formula; symmetry; case; functional; result; lab value
ordered Ga0.25Al0.75P0.25As0.75; Amm2, no. 38; (001) plane strained biaxially by +3%; HSE06 hybrid DFT; computed direct band gap 1.630 eV; -
Au1 H2 Li1; R-3m, no. 166; under uniaxial strain of +1.5% in the [0001] direction; r2SCAN meta-GGA; computed direct band gap 0.877 eV; -
Be1 P1 Sb3 Si2 Zn1; P1, no. 1; -; HSE06 hybrid DFT; computed direct band gap 1.306 eV; -
Pt1 S10 Sn2 Ti2; P-3m1, no. 164; -; TM; computed direct band gap 0.556 eV; -
chalcopyrite CdSnAs2; I-42d; -1.5% biaxial strain in the (100) plane, other dimensions held; HISS; "computed direct band gap 0.780 eV; E_strained − E_unstrained 5.613 meV per atom; mean in-plane stress (negative in compression) -2.194 GPa"; unstrained CdSnAs2 (chalcopyrite, I-42d): band gap = 0.26 eV (0 K)
Pt1 S3 Se3 Sn2; P3m1, no. 156; under uniaxial strain of +1.2% in the [0001] direction; r²SCAN+D3(BJ); computed direct band gap 1.434 eV; -
Au1 Br2 Rb3; I4/mmm, no. 139; with the lattice vectors of Rb3AuI2; HSE06 hybrid DFT; computed direct band gap 3.494 eV; -
Al2 B1 Ga3 P6; P3m1, no. 156; with the lattice vectors of Ga3Al2BAs6; GW (G0W0 from r²SCAN); computed direct band gap 1.312 eV; -
Al1 B4 N5; I-4m2, no. 119; -; r2SCAN meta-GGA; computed direct band gap 4.283 eV; -
ordered Hf0.5Ti0.5S2; P-3m1, no. 164; (0001) plane strained biaxially by +1.2%; r²SCAN0; computed direct band gap 2.086 eV; -
Cd1 Hg4 Mg2 S7; R3m, no. 160; (0001) plane strained biaxially by +1.5%; r²SCAN-L; computed direct band gap 0.384 eV; -
Cd2 Hg1 Mg3 Te6; P3m1, no. 156; -; HSE06 hybrid DFT; computed direct band gap 1.343 eV; -
zincblende beryllium monosulfide; F-43m, no. 216; (110) plane strained biaxially by +2%; DSH; computed direct band gap 6.948 eV; -
rhombohedral potassium metaniobate; R3m, no. 160; (0001) plane strained biaxially by +2%, remaining dimensions unchanged; HSE06 hybrid DFT; computed direct band gap 4.786 eV; -
B1 Ga2 P3; P3m1, no. 156; under uniaxial strain of -2.4% in the [0001] direction; GW (G0W0 from HSE06); computed direct band gap 1.893 eV; -
Na4H2O2BrCl; Pm; -; CAM-B3LYP; computed direct band gap 7.750 eV; -
Al5 C3 N1; P63mc, no. 186; (10-10) plane strained biaxially by -3%; HSE12s; computed direct band gap 2.154 eV; -
silicon(IV) sulfide; Pna21, no. 33; (001) plane strained biaxially by +0.75%; SCAN+rVV10; computed direct band gap 3.651 eV; -
Be4 O1 Te3; P-43m, no. 215; -; HSE06 hybrid DFT; computed direct band gap 0.584 eV; -
NaCl-type strontium monosulfide; -; under uniaxial strain of +1.6% in the [111] direction; DD-r²SCANH; computed direct band gap 4.665 eV; unstrained SrS (NaCl type, Fm-3m): smallest direct gap = 4.83 eV (single crystal, 2 K, direct gap at X point)
B3 N1 P2; Imm2, no. 44; +3.6% strain along the [001] axis, no transverse cell relaxation; evGW@r²SCAN; computed direct band gap 2.273 eV; -
Cd5 Mg1 Se6; P3m1, no. 156; -; HSE06 hybrid DFT; computed direct band gap 1.746 eV; -
K2 Pt1 S2; Immm, no. 71; -; LAK; computed direct band gap 2.265 eV; -
ordered Hg0.5Mg0.5Se; Pmc21, no. 26; (001) plane strained biaxially by +1.2%; MS2; computed direct band gap 1.044 eV; -